DFT results

Task: estimate the PET-MAD-S 1.6+D3(BJ) (machine-learned potential) result for As substituting for Se (site 7 of 7) in Mo4SSe7 (space group P3m1) (1 in 21).
Answer: substitutional energy 1.03 eV

Task: estimate the HSE06@PBE result for a (110) slab of cesium platinum bromide (Cs₂PtBr₆) (roughly 8 angstroms thick, using the ordered phase's crystallographic axes, outermost bromine atoms replaced by chlorine).
Answer: E_vac − E_VBM 7.27 eV

Q: What does PET-MAD-S 1.6 (machine-learned potential) give for the (111) surface plane of calcium osmium hydride (Ca₂OsH₆) (space group Fm-3m, cubic) (8.3 Å thick)?
A: The specific surface energy is 0.64 J/m^2.

Q: What does GGA-PBE give for Ga₂Ge₂O₇ (space group C2/c, monoclinic)?
A: The shortest interatomic distance is 1.733 Å.

Q: What does GGA-PBE give for potassium copper molybdenum nitride (KCuMoN₂) (space group P-4m2, tetragonal)?
A: The lattice parameter along the a axis is 3.662 Å, the lattice parameter c is 6.282 Å, the crystal density is 4.467 g cm⁻³, the mean nearest-neighbour distance is 2.215 Å and the average distance from K to its 6 nearest neighbors is 2.965 Å.

Task: estimate the HSE06@PBE result for the ordered Cs₀.₅Rb₀.₅H(11-20) surface (space group R-3m, rhombohedral) (6.6 Å thick).
Answer: E_vac − E_VBM 3.64 eV

Task: estimate the PBE+D3(BJ) result for a two-dimensional (2D) nanosheet of GaInSeTe (space group Cm, monoclinic) (2 layers thick).
Answer: harmonic average of the effective mass of holes over crystal directions 1.692 m_e

Task: estimate the MACE-MPA-0 (machine-learned potential) result for neutral Ge on the Sn site in SnSi₂Ge₃ (space group P3m1, trigonal) (vs. pure elements, 24 atoms/cell).
Answer: formation energy -0.20 eV